A substitutional Fe impurity at the Si site in Cr3Si-type Mo3Si (site fraction 1/8) was studied in r2SCAN meta-GGA, where its length of lattice vector a equals 4.889 Å, its mean dopant–neighbour distance over the 12 closest atoms equals 2.738 Å and its ΔV/V (per-atom volumes) equals 0.246 %. Within r2SCAN meta-GGA, a substitutional N impurity at the O site in O2RbYb [R-3m, no. 166] (site fraction 1/14) is found to have a length of lattice vector a of 3.428 Å, a unit cell dimension c of 19.46 Å, a mean dopant–neighbour distance over the 3 closest atoms of 2.275 Å and a ΔV/V (per-atom volumes) of 0.347 %. Within r2SCAN+D3(BJ), a substitutional Ge impurity at the Te site in Sb2Se2Te [R-3m, no. 166] (site fraction 1/7) is found to have a length of lattice vector a of 4.077 Å, a unit cell dimension c of 29.37 Å, a mean dopant–neighbour distance over the 6 closest atoms of 2.878 Å and a ΔV/V (per-atom volumes) of -2.035 %. Ca3LaMg4 [P4/mmm, no. 123] was studied in r2SCAN meta-GGA, where its length of lattice vector a equals 3.958 Å and its unit cell dimension c equals 16.07 Å. AuBaMgZn [R3m, no. 160] was studied in r2SCAN meta-GGA, where its length of lattice vector a equals 4.704 Å, its unit cell dimension c equals 17.16 Å, its D_calc equals 6.423 g/cc, its mean nearest-neighbour (NN) spacing equals 2.877 Å and its smallest interatomic separation equals 2.731 Å. Within r2SCAN meta-GGA, a substitutional Al impurity at the Zn site in IrLaZn [P31m, no. 157] (site fraction 1/9) is found to have a length of lattice vector a of 7.303 Å, a unit cell dimension c of 4.071 Å, a mean dopant–neighbour distance over the 12 closest atoms of 3.038 Å and a ΔV/V (per-atom volumes) of 0.291 %. Within DFT (PBEsol), a substitutional Te impurity at the Ag site in AgC2N3 [Pnma, no. 62] (site fraction 1/8) is found to have a length of lattice vector a of 16.15 Å, a unit cell dimension b of 3.507 Å, a unit cell dimension c of 7.245 Å, a mean dopant–neighbour distance over the 2 closest atoms of 2.207 Å and a ΔV/V (per-atom volumes) of 10.52 %. Within r2SCAN meta-GGA, Hf substituting for Sr (9-fold site) in Ruddlesden–Popper Sr3Ti2O7 [I4/mmm] (16.7% Hf) is found to have a length of lattice vector a of 3.905 Å, a unit cell dimension c of 20.26 Å and a ΔV/V (per-atom volumes) of -0.263 %. Co7Cu4Ni [P3m1, no. 156] was studied in DFT (PBEsol), where its length of lattice vector a equals 2.466 Å and its unit cell dimension c equals 24.34 Å. MnNa2Se4Sn [P-4, no. 81] was studied in r2SCAN meta-GGA, where its length of lattice vector a equals 6.768 Å and its unit cell dimension c equals 10.19 Å. Bi substituting for Sc in zircon-type ScVO4 [I41/amd] (1 in 6) was studied in HSE06 hybrid DFT, where its length of lattice vector a equals 6.876 Å, its unit cell dimension c equals 6.140 Å, its mean dopant–neighbour distance over the 8 closest atoms equals 2.370 Å and its ΔV/V (per-atom volumes) equals 3.724 %. A substitutional Cr impurity at the Sn site in niggliite (PtSn) (site fraction 1/16) was studied in r2SCAN meta-GGA, where its length of lattice vector a equals 4.123 Å, its unit cell dimension c equals 5.478 Å, its mean dopant–neighbour distance over the 6 closest atoms equals 2.751 Å and its ΔV/V (per-atom volumes) equals -0.574 %. Fe substituting for Hg in HgTe [F-43m] (1 in 16) was studied in r2SCAN meta-GGA, where its length of lattice vector a equals 6.546 Å, its mean dopant–neighbour distance over the 4 closest atoms equals 2.635 Å and its ΔV/V (per-atom volumes) equals -1.484 %. Within r2SCAN meta-GGA, AlAs4Ga3 [P3m1, no. 156] is found to have a length of lattice vector a of 3.997 Å and a unit cell dimension c of 26.34 Å. InO [I4/mmm] was studied in r2SCAN meta-GGA, where its length of lattice vector a equals 3.914 Å and its unit cell dimension c equals 9.507 Å. Within DFT (PBEsol), GeSiSn2 [Cm, no. 8] is found to have a length of lattice vector a of 22.11 Å, a unit cell dimension b of 4.269 Å and a unit cell dimension c of 7.020 Å. Within r2SCAN+D3(BJ), TaW3S7Se [Pm] is found to have a length of lattice vector a of 5.588 Å, a unit cell dimension b of 3.226 Å and a unit cell dimension c of 12.37 Å. Within r2SCAN+D3(BJ), S7Ta2TeW2 [P3m1, no. 156] is found to have a length of lattice vector a of 3.287 Å and a unit cell dimension c of 25.07 Å. Within DFT (PBEsol), Si13Sn3 [Cm, no. 8] is found to have a length of lattice vector a of 6.896 Å, a unit cell dimension b of 3.981 Å and a unit cell dimension c of 26.27 Å. Within HSE06 hybrid DFT, a substitutional Se impurity at the S site (site 1 of 6) in In2Na2S6Si [Cc, no. 9] (site fraction 1/24) is found to have a length of lattice vector a of 12.05 Å, a unit cell dimension b of 8.002 Å, a unit cell dimension c of 12.39 Å, a mean dopant–neighbour distance over the 4 closest atoms of 2.724 Å and a ΔV/V (per-atom volumes) of 0.847 %. A substitutional S impurity at the Se site (3-fold site) in CuPt4Se8 [R-3m, no. 166] (site fraction 1/16) was studied in r2SCAN meta-GGA, where its length of lattice vector a equals 7.391 Å, its unit cell dimension c equals 17.96 Å, its mean dopant–neighbour distance over the 3 closest atoms equals 2.421 Å and its ΔV/V (per-atom volumes) equals -0.436 %. Within r2SCAN meta-GGA, a substitutional Pb impurity at the Sb site in Mo5Sb4 [I4/m, no. 87] (site fraction 1/12) is found to have a length of lattice vector a of 10.18 Å, a unit cell dimension c of 3.447 Å, a mean dopant–neighbour distance over the 6 closest atoms of 2.888 Å and a ΔV/V (per-atom volumes) of 0.192 %. Within r2SCAN meta-GGA, B4PAsSb2 [I-42m] is found to have a length of lattice vector a of 4.948 Å and a unit cell dimension c of 9.966 Å. Fe substituting for Mg in MgLa2GeO6 [R-3] (1 in 4) was studied in HSE06 hybrid DFT, where its length of lattice vector a equals 5.541 Å, its unit cell dimension c equals 13.26 Å, its mean dopant–neighbour distance over the 6 closest atoms equals 2.090 Å and its ΔV/V (per-atom volumes) equals 0.675 %.